hydroxylated monoclinic HfO2(-111), with 2.3 terminal OH, 2.3 bridging OH and 2.3 H2O per nm², C atom (in C12H33HfN4; bonded to 2 H, N and C; one of 4 alike) of reacted Hf(NEtMe)4 (turned into C12H33HfN4 (with H from the slab, on Hf and O)), coverage 0.76 per nm²; PBEsol ΔSCF on r²SCAN+rVV10 geometries (remark: not checked against measurements; other products may be lower); C 1s XPS peak shift in binding energy, referenced to C with bonds to 2 H, N and C in Hf(NEtMe)4 vapour: -0.36 eV
fluorinated (111) surface of cubic bixbyite Y2O3 with 3.1 bridging F atoms per nm², C atom (in C2H3O2; bonded to 2 O and C) of reacted acetic acid (split into C2H3O2 (on Y) and H (on O)), adsorbed at a surface density of 0.52 × 10¹⁴ per cm²; PBEsol ΔSCF on r²SCAN+rVV10 geometries (remark: not checked against measurements; other products may be lower; less sure, as electrons probably drifted into a level that the hole pulls down); chemical shift ΔE_b of the carbon 1s binding energy relative to carbon bonded to 2 oxygen atoms and to carbon in AcOH vapour: -1.78 eV
(101) face of alpha-cristobalite SiO2 carrying 4.9 hydroxyls per square nanometre as single silanols, C atom (in C2H6Ga; bonded to 2 H, C and Ga) of the adsorbed product of the step O-GaEt2* → O-GaHEt* + CH2=CH2 (earlier: GaEt3 binds at O-H and loses Et as C2H6), adsorbed at a surface density of 0.61 × 10¹⁴ per cm²; r²SCAN ΔSCF on r²SCAN+rVV10 geometries (remark: not checked against measurements; the product may have lower forms); carbon 1s core-level binding energy shift relative to C with 2 H, C and Ga neighbours in gaseous triethylgallium: 0.05 eV; C 1s CLS initial-state part vs C with 2 H, C and Ga neighbours in gaseous TEGa: 0.54 eV; final-state (screening) part of the C 1s shift (relative to C bonded to 2 H, C and Ga in gaseous GaEt3): -0.49 eV
bare Pd(111), C atom (bonded to H, 2 C and Ru; C-C 1.44 to 1.48 Å, C-Ru 2.14 Å; one of 2 alike) of intact adsorbed Ru(EtCp)2, coverage 0.95 per nm²; r²SCAN ΔSCF on r²SCAN+rVV10 geometries (remark: not checked against measurements; partly dissociated, with a bond stretched by over 18%); core-level C 1s binding-energy shift (relative to C bonded to H, 2 C and Ru in gaseous Ru(EtCp)2, a mean over 2 such atoms, after adding the adsorbate-free surface's work function): -0.62 eV; initial-state part of the C 1s shift (relative to C bonded to H, 2 C and Ru in gaseous Ru(EtCp)2, a mean over 2 such atoms, after adding the adsorbate-free surface's work function): 1.65 eV; final-state (screening) part of the C 1s shift (relative to C bonded to H, 2 C and Ru in gaseous Ru(EtCp)2, a mean over 2 such atoms, after adding the adsorbate-free surface's work function): -2.27 eV
(0001)-oriented α-Al2O3 with its surface hydroxylated to 15.3 bridging OH per nm², C atom (in C10H24N3W; bonded to N and 3 C; one of 2 alike) of the adsorbed product of the step O-H* + W(NtBu)2(NMe2)2 → O-W(NtBu)2(NMe2)* + HNMe2, adsorbed at a surface density of 0.73 × 10¹⁴ per cm²; PBEsol ΔSCF on r²SCAN+rVV10 geometries (remark: not checked against measurements; the product may have lower forms); core-level C 1s binding-energy shift (relative to C bonded to N and 3 C in gaseous W(NtBu)2(NMe2)2): -1.32 eV
4H-SiC(0001), with one OH on each top Si atom, C atom (bonded to 3 H and Al; one of 2 alike) of intact adsorbed AlMe2(OiPr), coverage 1.02 per nm²; r²SCAN ΔSCF on r²SCAN+rVV10 geometries (remark: not checked against measurements; an idealized termination); C 1s photoelectron binding-energy shift ΔE_b, taking C bonded to 3 H and Al in gaseous Me2Al(O-i-Pr) as zero: -1.78 eV; initial-state part of the C 1s shift (relative to C bonded to 3 H and Al in gaseous AlMe2(OiPr)): -0.70 eV; final-state (screening) component of the C 1s core-level shift relative to C bonded to 3 H and one Al neighbour in gaseous dimethylaluminium isopropoxide: -1.08 eV
hydroxylated wurtzite ZnO(0001), with 5.6 bridging OH per nm², C atom (in CH3; bonded to 3 H, and to Zn of the surface) of reacted AlMe3 (split into C2H6Al (on O) and CH3 (on Zn)), coverage 0.92 per nm²; HSE06 ΔSCF on r²SCAN+rVV10 geometries (remark: not checked against measurements; the slab has an unscreened polarization field; other products may be lower); chemical shift of the carbon 1s binding energy relative to carbon bound to 3 H and Al in vapour-phase trimethylaluminium: -3.14 eV
hydroxylated m-ZrO2(-111) slab with 4.5 bridge-bonded OH per nm² of surface, C atom (bonded to O and Co; one of 6 alike) of intact adsorbed dicobalt hexacarbonyl tert-butylacetylene, adsorbed at a surface density of 0.75 × 10¹⁴ per cm²; r²SCAN ΔSCF on r²SCAN+rVV10 geometries (remark: not checked against measurements; at best metastable, as a reacted form is lower; less sure, as electrons probably drifted into a level that the hole pulls down); core-level C 1s binding-energy shift (relative to C bonded to O and Co in gaseous CCTBA, a mean over 6 such atoms): -0.74 eV; final-state (screening) part of the C 1s shift (relative to C bonded to O and Co in gaseous CCTBA, a mean over 6 such atoms): -1.02 eV
β-Si3N4(0001) (6.0 NH2/nm², 6.0 NH/nm²), C atom (in a molecule with no bond to the surface; bonded to 3 H and C; one of 4 alike) of intact adsorbed Si(OEt)4, adsorbed at a surface density of 0.67 × 10¹⁴ per cm²; HSE06 ΔSCF on r²SCAN+rVV10 geometries (remark: not checked against measurements); ΔBE(C 1s) relative to the C bonded to 3 H and C in gaseous tetraethyl orthosilicate: -0.68 eV
TiN(111), with a full layer of NH in the places of the next N, C atom (in CH3O3S, which has no bond to the surface; bonded to 3 H and S) of reacted MeSO3H (split into CH3O3S (with no bond to the surface) and H (on N)), coverage 1.08 per nm²; RPBE ΔSCF on r²SCAN+rVV10 geometries (remark: not checked against measurements; an idealized termination; other products may be lower; the hole is probably overscreened in this small cell; a charge-transfer final state, so the main line may lie higher); core-level C 1s binding-energy shift (relative to C bonded to 3 H and S in gaseous MeSO3H, after adding the adsorbate-free surface's work function): -3.64 eV
Si(100)-(2×1), with one OH and one H on each dimer, and every OH on the same side of the row, C atom (in C4H12O4Ti; bonded to 3 H and O; C-O 1.40 Å; one of 3 alike) of reacted Ti(OMe)4 (turned into C4H13O5Ti (with OH from the slab, on Si)), coverage 0.85 per nm²; HSE06 ΔSCF on r²SCAN+rVV10 geometries (remark: not checked against measurements; the surface is metastable, as it has a lower form; other products may be lower); core-level C 1s binding-energy shift (relative to C bonded to 3 H and O in gaseous Ti(OMe)4): -0.65 eV
clean Ru(0001), C atom (in C6H5S; bonded to H and 2 C, and to Ru of the surface; C-C 1.44 Å, C-surface Ru 2.18 Å; one of 2 alike) of reacted PhSH (split into C6H5S (on Ru) and H (on Ru)), adsorbed at a surface density of 0.99 × 10¹⁴ per cm²; r²SCAN ΔSCF on r²SCAN+rVV10 geometries (remark: not checked against measurements; other products may be lower); core-level C 1s binding-energy shift (relative to C bonded to H and 2 C in gaseous PhSH, C-C 1.39 Å, the higher in binding energy of 2 such, after adding the adsorbate-free surface's work function): -1.12 eV; initial-state part of the C 1s shift (relative to C bonded to H and 2 C in gaseous PhSH, C-C 1.39 Å, the higher in binding energy of 2 such, after adding the adsorbate-free surface's work function): 1.59 eV; final-state (screening) part of the C 1s shift (relative to C bonded to H and 2 C in gaseous PhSH, C-C 1.39 Å, the higher in binding energy of 2 such, after adding the adsorbate-free surface's work function): -2.71 eV
clean Cu(111), C atom (in C6H14N; bonded to 3 H and C; one of 4 alike) of the adsorbed product of the step SiH3(NiPr2) → SiH3* + NiPr2*, adsorbed at a surface density of 1.14 × 10¹⁴ per cm²; PBEsol ΔSCF on r²SCAN+rVV10 geometries (remark: not checked against measurements; the product may have lower forms); C 1s binding energy shift with respect to C bound to 3 H and another C in gaseous SiH3(NiPr2) (adsorbate-free surface's work function added): -1.18 eV
hydroxylated anatase TiO2(001), with 4.7 terminal OH per nm², C atom (in C4H8O; bonded to 3 H and C) of reacted butanal (turned into C4H9O2 (with OH from the slab, on Ti)), coverage 0.78 per nm²; PBEsol ΔSCF on r²SCAN+rVV10 geometries (remark: not checked against measurements; the real surface's full reconstruction is left out; other products may be lower); core-level C 1s binding-energy shift (relative to C bonded to 3 H and C in gaseous butanal): -0.86 eV
clean Ta(110), C atom (in CH3; bonded to 3 H, and to 3 Ta of the surface; one of 2 alike) of reacted GaMe3 (split into CH3Ga (on Ta) and 2 × CH3 (on Ta)), adsorbed at a surface density of 0.81 × 10¹⁴ per cm²; PBEsol ΔSCF on r²SCAN+rVV10 geometries (remark: not checked against measurements; other products may be lower); ΔBE(C 1s) vs. C bonded to 3 H and Ga in GaMe3(g) (adsorbate-free surface work function added): -0.42 eV